MgIrGe (magnesium iridium germanide) in P4/nmm by r²SCAN -> absorptive part of the interband relative permittivity at 0.5 eV 23, absorptive part of the interband relative permittivity at 0.75 eV 7.8, absorptive part of the interband relative permittivity at 1 eV 5.9, absorptive part of the interband relative permittivity at 1.25 eV 6.7, absorptive part of the interband relative permittivity at 1.5 eV 12, absorptive part of the interband relative permittivity at 2 eV 18
MgPd2ZnGa in P21/m by r²SCAN -> absorptive part of the interband relative permittivity at 0.5 eV 50, absorptive part of the interband relative permittivity at 0.75 eV 34, absorptive part of the interband relative permittivity at 1 eV 31, absorptive part of the interband relative permittivity at 1.25 eV 25, absorptive part of the interband relative permittivity at 1.5 eV 17, absorptive part of the interband relative permittivity at 2 eV 11
TiRh2Cu intermetallic in P4/mmm by r²SCAN -> absorptive part of the interband relative permittivity at 0.5 eV 41, absorptive part of the interband relative permittivity at 0.75 eV 33, absorptive part of the interband relative permittivity at 1 eV 29, absorptive part of the interband relative permittivity at 1.25 eV 26, absorptive part of the interband relative permittivity at 1.5 eV 34, absorptive part of the interband relative permittivity at 2 eV 45
Cu5Al2 intermetallic in Cccm by r²SCAN -> absorptive part of the interband relative permittivity at 3 eV 9.2, absorptive part of the interband relative permittivity at 5 eV 7.0
MgPd2Al2 in P-3m1 by r²SCAN -> absorptive part of the interband relative permittivity at 3 eV 7.7, absorptive part of the interband relative permittivity at 5 eV 4.9
Zn5GaAl2 in Immm by r²SCAN -> absorptive part of the interband relative permittivity at 0.5 eV 150, absorptive part of the interband relative permittivity at 0.75 eV 107, absorptive part of the interband relative permittivity at 1 eV 88, absorptive part of the interband relative permittivity at 1.25 eV 63, absorptive part of the interband relative permittivity at 1.5 eV 47, absorptive part of the interband relative permittivity at 2 eV 20
UHO in F-43m by r²SCAN -> absorptive part of the interband relative permittivity at 0.5 eV 25, absorptive part of the interband relative permittivity at 0.75 eV 21, absorptive part of the interband relative permittivity at 1 eV 16, absorptive part of the interband relative permittivity at 1.25 eV 9.7, absorptive part of the interband relative permittivity at 1.5 eV 6.6, absorptive part of the interband relative permittivity at 2 eV 3.8
Ca2Pt2Ag in Immm by r²SCAN -> absorptive part of the interband relative permittivity at 0.5 eV 16, absorptive part of the interband relative permittivity at 0.75 eV 21, absorptive part of the interband relative permittivity at 1 eV 25, absorptive part of the interband relative permittivity at 1.25 eV 13, absorptive part of the interband relative permittivity at 1.5 eV 13, absorptive part of the interband relative permittivity at 2 eV 15
Zr4AuGaN2 (zirconium gold gallium nitride) in P-6m2 by r²SCAN -> absorptive part of the interband relative permittivity at 0.5 eV 36, absorptive part of the interband relative permittivity at 0.75 eV 36, absorptive part of the interband relative permittivity at 1 eV 41, absorptive part of the interband relative permittivity at 1.25 eV 38, absorptive part of the interband relative permittivity at 1.5 eV 27, absorptive part of the interband relative permittivity at 2 eV 19
ScNi2Ge3 (scandium nickel germanide) in I4/mmm by r²SCAN -> absorptive part of the interband relative permittivity at 3 eV 14, absorptive part of the interband relative permittivity at 5 eV 10
Mg8AgAu2 intermetallic in C2/m by r²SCAN -> absorptive part of the interband relative permittivity at 0.5 eV 135, absorptive part of the interband relative permittivity at 0.75 eV 76, absorptive part of the interband relative permittivity at 1 eV 50, absorptive part of the interband relative permittivity at 1.25 eV 35, absorptive part of the interband relative permittivity at 1.5 eV 25, absorptive part of the interband relative permittivity at 2 eV 13
Li4RhIrGa2 intermetallic in P-4m2 by r²SCAN -> absorptive part of the interband relative permittivity at 0.5 eV 46, absorptive part of the interband relative permittivity at 0.75 eV 47, absorptive part of the interband relative permittivity at 1 eV 32, absorptive part of the interband relative permittivity at 1.25 eV 20, absorptive part of the interband relative permittivity at 1.5 eV 16, absorptive part of the interband relative permittivity at 2 eV 15